| formula | case | method | remark | zero-point energy [eV] |
|---|---|---|---|---|
| gaseous TeCl(OSiMe3) | name: chloro(trimethylsiloxo)tellurium | ωB97X-D3(BJ) | - | 3.189 |
| gaseous YCp2(SH)⁻ | doublet, anion of: bis(cyclopentadienyl)(sulfanyl)yttrium | ωB97X-D3(BJ) | - | 4.793 |
| gaseous Co(CO)2(NO)(SMe2)⁺ | doublet, cation of: dicarbonyl(dimethyl sulfide)(nitrosyl)cobalt | ωB97X-D3(BJ) | - | 2.739 |
| gaseous Cr(C6H6)(CO)3⁻ | doublet, anion of: (benzene)tricarbonylchromium | ωB97X-D3(BJ) | the ion is at best metastable | 3.420 |
| gaseous Ti(vinyl)(NMe2)3⁻ | doublet, anion of: tris(dimethylamido)(vinyl)titanium | ωB97X-D3(BJ) | - | 7.683 |
| gaseous AsH2(hmds)⁺ | doublet, cation of: (bis(trimethylsilyl)amino)arsine | ωB97X-D3(BJ) | - | 6.737 |
| gaseous RhCp(vtms)⁺ | doublet, cation of: (cyclopentadienyl)(vinyltrimethylsilane)rhodium | ωB97X-D3(BJ) | - | 6.583 |
| gaseous Ge(NH2)(dmamp)⁻ | doublet, rearranged, anion of: amido(1-dimethylamino-2-methyl-2-propoxo)germanium | ωB97X-D3(BJ) | the ion is at best metastable | 6.089 |